According to LDA, NiAsSe<sub>3</sub> (C2/m) has a density of electronic states g(E) within roughly 0.2 eV on either side of the Fermi level of 0.607 states/eV per atom.

At the vdW-DF2 level, Ti<sub>4</sub>ZnPbC<sub>2</sub> (P-6m2) shows a density of electronic states g(E) within roughly 0.2 eV on either side of the Fermi level of 0.571 states/eV per atom.

At the PBE level, HfCoNiSi<sub>2</sub> (I-4m2) (+3.6% shear strain between [001] and [110]) shows a density of electronic states g(E) within roughly 0.2 eV on either side of the Fermi level of 0.538 states/eV per atom, a spin polarization around the Fermi energy of 9.10 % and a maximum local spin moment of 0.522 Bohr magnetons.

At the r2SCAN level, Pt<sub>2</sub>Al (P-3m1) (on the lattice of Ni2Al) (remark: doubtful: a control may not isolate what it is meant to, or may not be quite as described) shows a density of electronic states g(E) within roughly 0.2 eV on either side of the Fermi level of 0.299 states/eV per atom.

According to PBE, ZnGeP2 (I-42d) (on the lattice of SnGeP2) has a density of electronic states g(E) within roughly 0.2 eV on either side of the Fermi level of 0.166 states/eV per atom.

In experiments on Rh (Fm-3m), the shear modulus is 147 GPa (fcc, 298 K, annealed), the Young's modulus is 386 GPa (fcc), the C11 is 413 GPa (fcc, 300 K) and the C12 is 194 GPa (single crystal). According to LDA, face-centered cubic Rh has a density of electronic states g(E) within roughly 0.2 eV on either side of the Fermi level of 1.223 states/eV per atom, an average electron speed at the Fermi level of 6.407 10⁵ m/s, a modulus of rigidity (Hill average) of 184.0 GPa, an isotropic Young's modulus in the Voigt–Reuss–Hill (VRH) scheme of 462.8 GPa, a C<sub>11</sub> of 503.2 GPa and a C<sub>12</sub> of 226.2 GPa.

At the LDA level, TiN (P6<sub>3</sub>/mmc) shows a density of electronic states g(E) within roughly 0.2 eV on either side of the Fermi level of 0.345 states/eV per atom.

According to LDA, ordered Cd<sub>0.5</sub>Zn<sub>0.5</sub>O (P4/mmm) has a density of electronic states g(E) within roughly 0.2 eV on either side of the Fermi level of 0.082 states/eV per atom.

According to PBEsol, BiRuO<sub>3</sub> (R3c) has a density of electronic states g(E) within roughly 0.2 eV on either side of the Fermi level of 0.705 states/eV per atom.

According to LDA, PtCu<sub>5</sub> (C2/m) (+1% uniaxial strain along [001], other dimensions held) has a density of electronic states g(E) within roughly 0.2 eV on either side of the Fermi level of 0.322 states/eV per atom.

According to revPBE, hexagonal Ni<sub>2</sub>Si has a density of electronic states g(E) within roughly 0.2 eV on either side of the Fermi level of 0.557 states/eV per atom.

At the PBE level, PdNi<sub>2</sub>ZnSb<sub>4</sub> (P2/m) (+1.5% biaxial strain in the (100) plane) shows a density of electronic states g(E) within roughly 0.2 eV on either side of the Fermi level of 0.415 states/eV per atom, a strain energy of 4.336 meV/atom and an avg. in-plane stress (+ = tension) of 2.362 GPa.